DFT results

compound & symmetry & case & method & remark & result \\
\hline
CoSi2 & Fm-3m & free-standing 0.71 nm thick (100) film, 5 atomic layers, both faces Si-terminated, with 7.1 O atoms/nm² adsorbed in an ordered layer on the top face, 300 K, current along [001] & RPBE on rescaled r²SCAN geometries & not checked against measurements & ballistic conductance per unit width at E − E_F = -0.2 eV 6.30 G₀/nm; ballistic conductance per unit width at E − E_F = -0.1 eV 6.62 G₀/nm; ballistic conductance per unit width at E − E_F = +0.1 eV 5.71 G₀/nm; ballistic conductance per unit width at E − E_F = +0.2 eV 5.70 G₀/nm \\
Al3Sc & Pm-3m & free-standing 4.01 nm thick (111) film, 17 atomic layers, 300 K, current along [1-21] & PBEsol on rescaled r²SCAN geometries & not checked against measurements & ballistic Landauer conductance per width 20.7 G₀/nm; area-specific ballistic conductance G_bal/A 0.402 ×10¹⁵ S/m²; ballistic conductance per area normalized to the bulk value 0.709; conductivity relative to bulk at the same constant relaxation time 0.496 \\
hexagonal Co & P6₃/mmc & unsupported 0.43-nm-thick nanosheet with (101̄0) faces, made, 4 atomic layers, both faces Co-terminated and cut 0.71 Å above the next layer, 300 K, current along [0001] & RPBE on rescaled PBEsol geometries & not checked against measurements & ballistic Landauer conductance per width 6.70 G₀/nm; area-specific ballistic conductance G_bal/A 1.19 ×10¹⁵ S/m²; ballistic conductance per area normalized to the bulk value 0.893; conductivity relative to bulk at the same constant relaxation time 0.858; percentage of ballistic conductance carried by majority-spin electrons 34 % \\
cubic Rh & Fm3̄m & unsupported 1.1-nm-thick nanosheet with (111) faces, made, 5 atomic layers, with 8 H atoms/nm² adsorbed in an ordered layer on the top face, 300 K, current along [1-21] & RPBE on rescaled r²SCAN geometries & not checked against measurements; functionals differ widely on its moments & ballistic conductance per unit width at E − E_F = -0.2 eV 24.4 G₀/nm; ballistic conductance per unit width at E − E_F = -0.1 eV 24.3 G₀/nm; ballistic conductance per unit width at E − E_F = +0.1 eV 23.1 G₀/nm; ballistic conductance per unit width at E − E_F = +0.2 eV 22.6 G₀/nm \\